Calculated properties

## MnO3Cl (space group Cmc21), at 4 GPa
HISS results
computed energy band gap: 3.34 eV

## Cd2NiO3 (cadmium nickel oxide) (space group P-3m1), parallel spin alignment
r2SCAN meta-GGA results
computed energy band gap: 0.00 eV

## Co4NiVS8 (space group R3m)
PBEsol+DMFT results
computed energy band gap: 0.00 eV

## Co2NiCu3Sn2 (space group Pm), +1% uniaxial strain along [001]
SOGGA11 results
computed energy band gap: 0.00 eV

## Cs2MoI6 (cesium molybdenum iodide) (space group P-3m1)
HSE06 hybrid DFT results
remark: doubtful
computed energy band gap: 0.32 eV

## Cs3TaSe3Te (space group Cmc21), on the lattice of Rb3TaSe3Te
HSE06 hybrid DFT results
computed energy band gap: 2.85 eV

## CuSbSeTe (space group R-3m)
rev-vdW-DF2 results
computed energy band gap: 0.30 eV

## MgScPt4Si2 (magnesium scandium platinum silicide) (space group Amm2)
HSE06 hybrid DFT results
computed energy band gap: 0.00 eV

## InS (indium sulfide) (space group I4/mmm), at 1 GPa
DFT (PBEsol) results
computed energy band gap: 0.00 eV
measured: InS (β, orthorhombic, Pnnm) at ambient pressure: band gap = 2.07 eV (indirect)

## Sc2Ga2SnO8 (scandium gallium tin oxide) (space group C2/m)
BLYP results
computed energy band gap: 3.17 eV

## La3B2C2N2 (space group C2/m)
rMS-RPBEl results
computed energy band gap: 0.00 eV

## VIn4 (space group Im-3m)
DFT (PBEsol) results
computed energy band gap: 0.00 eV

## Y2AsBi (space group P4/mmm)
HSE03 results
computed energy band gap: 0.00 eV

## UWN4 (space group P4/mmm), +0.5% biaxial strain in the (001) plane
HSE12 results
computed energy band gap: 0.00 eV

## HgZn3STe3 (space group R3m)
HSE06 hybrid DFT results
computed energy band gap: 0.55 eV

## Ba2ZnF6 (space group I4/mmm), -2% biaxial strain in the (110) plane
HSE06 hybrid DFT results
computed energy band gap: 7.21 eV